Simulation summary

Compound  Space group  Case  experiment  Method  Remark  Formation energy [eV/atom]
ordered Ga<sub>0.8</sub>Al<sub>0.2</sub>P<sub>0.6</sub>Sb<sub>0.4</sub>  Cm  -  -  optPBE-vdW  doubtful: it includes the strain energy of another functional's geometry  -0.31
HfTa2AlC2  P63/mmc  -  -  r2SCAN+SOC  -  -0.80
hafnium tantalum silicide (Hf<sub>2</sub>TaSi<sub>2</sub>)  P4/mbm  -  -  GGA-PBEsol  -  -0.85
thallium copper zirconium sulfide (Tl<sub>2</sub>Cu<sub>2</sub>ZrS<sub>4</sub>)  C2/m  -  -  vdW-DF3-opt2  doubtful: it includes the strain energy of another functional's geometry  -0.87
ordered BaMgAuSi<sub>0.5</sub>Ge<sub>1.5</sub>  C2  -  -  LDA  doubtful: it includes the strain energy of another functional's geometry  -0.58
FeNi<sub>6</sub> intermetallic  R-3  -  -  GGA-PBEsol  -  -0.04
Sc2S3  P-3m1  sheet, 1 layer  -  LDA  doubtful: it includes the strain energy of another functional's geometry  -1.99
lithium sulfide (Li<sub>2</sub>S)  P6<sub>3</sub>/mmc  -  Li2S (Fm-3m): formation enthalpy = -441.4 kJ/mol (298.15 K)  GGA-PBEsol  -  -1.17
SrAu<sub>2</sub>AgAl<sub>2</sub> intermetallic  P-3m1  -  -  HSE  doubtful: it includes the strain energy of another functional's geometry  -0.52
strontium arsenide (Sr<sub>3</sub>As<sub>2</sub>)  Immm  -  Sr3As2 (phase not stated): formation enthalpy = -1.278 eV/atom (298 K)  r²SCAN  -  -1.25
YLuSc<sub>2</sub>In<sub>2</sub>O  Cmcm  -  -  r²SCAN  -  -1.35
hafnium tantalum tin selenide (Hf<sub>2</sub>TaSn<sub>2</sub>Se<sub>10</sub>)  C2/m  -  -  mBEEF  doubtful: it includes the strain energy of another functional's geometry  -0.79
InSe3  P1  -  -  r2SCAN+D3(BJ)-ATM  -  -0.37
LiInSi<sub>2</sub>O<sub>6</sub>  C2/c  -  -  vdW-DF-C09  doubtful: it includes the strain energy of another functional's geometry  -2.48
Ta<sub>2</sub>CrS<sub>5</sub>Se  Cm  -  -  GGA-PBEsol  doubtful: it includes the strain energy of another functional's geometry  -0.99
GaInAs2  Pmc21  -  -  GGA-PBEsol  -  -0.24
PtSSe  R-3m  nanosheet, 1 layer  -  MS1  doubtful: it includes the strain energy of another functional's geometry  -0.37
Ti6Bi2N  P-3m1  -  -  r²SCAN  -  -0.60
InAlBSb<sub>3</sub>  Imm2  -  -  r²SCAN  -  0.14
La<sub>2</sub>Rh intermetallic  R-3m  -  -  HSE  doubtful: it includes the strain energy of another functional's geometry  -0.69
Ti<sub>2</sub>V<sub>2</sub>SiC<sub>2</sub>  C2/m  -  -  r²SCAN  -  -0.55
ordered In<sub>0.75</sub>Ga<sub>0.25</sub>Te  -  nanosheet  -  SevenNet-l3i5+D3(BJ) (machine-learned potential)  -  -0.21
BaSrCaAg<sub>3</sub>O<sub>6</sub>  Cm  -  -  GGA-PBEsol  -  -1.52
AgGeSeS<sub>2</sub>  C2/m  -  -  rVV10  -  -0.21